crystal & space group & lab value & method & result \\
\hline
La3Zn2Ga & P4/mmm, No. 123 & - & DFT (r2SCAN) & normalized volume derivative of the magnetic moment, (V/M)(dM/dV) 3.88; K 49.8 GPa \\
Ti2Zn2Sn & Cmmm, No. 65 & - & DFT (r2SCAN) & unsigned quadrupole coupling constant (QCC) of Zn 10.6 MHz; highest NQR transition frequency for Zn 3.02 MHz; EFG Vzz (Sn) 12.8 ×10²¹ V/m²; tin electric field gradient (EFG) asymmetry parameter 0.91 \\
CdS & R3m, No. 160 & CdS (P63mc): hole mass 0.8 m_e (density-of-states) & r2SCAN+rVV10 & density of states effective mass for electrons 0.16 m0; effective conduction band density of states (300 K) 1.6e+18 cm^-3; energy separation between the two lowest conduction bands 1.08 eV; hole mass 1.2 m0; valence-band density-of-states effective mass 1.9 m0; Nv at 300 K 6.7e+19 cm^-3 \\
TiPdZn & P63/mmc, No. 194 & - & DFT (r2SCAN) & shear elastic modulus 56.4 GPa; elastic modulus (E) 150 GPa; Poisson ratio (ν) 0.33; crystal density 8.25 g/cm^3; K 148 GPa; AU 1.1 \\
ZrAu6Ga & C2/m & - & DFT (r2SCAN) & NN Au–Ga separation 2.69 angstrom; NN Zr–Au separation 2.85 angstrom; closest Au–Au contact distance 2.86 angstrom \\
K2NiH6 & Fm-3m, No. 225 & - & DFT (r2SCAN) & 3p-projected electron count per K site in the occupied bands 6.0; VBM-referenced center of mass of the occupied K 3p partial DOS -11.53 eV; 3d-projected electron count per Ni site in the occupied bands 8.7; VBM-referenced center of mass of the occupied Ni 3d partial DOS -0.59 eV; 1s-projected electron count per H site in the occupied bands 1.3; VBM-referenced center of mass of the occupied H 1s partial DOS -1.08 eV \\
Nb12Sn3Bi & Pmmm, No. 47 & - & DFT (r2SCAN) & 6s-projected electron count per Bi site in the occupied bands 1.4; barycentre of the filled part of the Bi 6s band referenced to the Fermi energy -12.07 eV; 6p-projected electron count per Bi site in the occupied bands 3.3; barycentre of the filled part of the Bi 6p band referenced to the Fermi energy -4.02 eV \\
CsZr2(PO4)3 & R-3c & density 3.75 g/cm³ (single crystal, X-ray density, X-ray diffraction) & DFT (r2SCAN) & E above hull 0.0 meV atom⁻¹; atomisation energy per atom 6.10 eV per atom; crystal density 3.70 g/cm^3 \\
MgGaF5 & C2221, No. 20 & - & r2SCAN + SOC & VB spin splitting 14 meV; magnitude of the conduction-band spin splitting 0.00 meV \\
AgCuPuO5 & C2/c, No. 15 & - & r2SCAN+U & mean atomic volume 14.4 Å3/atom \\
Zn4Ga2Al3 & P3m1, No. 156 & - & DFT (r2SCAN) & Zn 3d PDOS at EF (states/eV/Zn atom) 0.012; Ga 4s PDOS at EF (states/eV/Ga atom) 0.10; Ga 4p PDOS at EF (states/eV/Ga atom) 0.30; Al 3p PDOS at EF (states/eV/Al atom) 0.28 \\
Sc3CSe2 & Immm & - & DFT (r2SCAN) & visible light transmission (VLT) through a 10 nm film 47 %; spectral width of the hyperbolic regime 0.38 eV; average interband dielectric loss factor ε″ over the 800–2500 nm band 1.6 \\